Calculated properties

Compound	Space group	System	Theory	Result
alpha-aluminium oxide	R-3c, #167	N–Mg defect pair (N(O)–Mg(Al)), charge -1, spin 1/2, about C1 symmetry, nucleus: Al with 1 N at 1.88 Å and 5 O at 1.88 to 1.97 Å, 1.88 Å from the atom with the most spin	HSE06	quadrupole coupling eQVzz/h of ²⁷Al -5.85 MHz; field-gradient asymmetry η 0.36; net spin on the atom (in its Voronoi cell) 0.003 electrons; net s spin on the atom (in its PAW sphere) -0.003 electrons; net p spin on the atom (in its PAW sphere) -0.003 electrons; net d spin on the atom (in its PAW sphere) 0.002 electrons
w-aluminium nitride	-	Zr–B defect pair (Zr(Al)–B(Al)), charge 0, spin 1/2, about C1 symmetry, nucleus: Al with 4 N at 1.87 to 1.94 Å, 2.89 Å from the atom with the most spin	HSE06	quadrupole coupling eQVzz/h of ²⁷Al -4.34 MHz; field-gradient asymmetry η 0.67; net spin on the atom (in its Voronoi cell) 0.055 electrons; net p spin on the atom (in its PAW sphere) 0.004 electrons; net d spin on the atom (in its PAW sphere) 0.007 electrons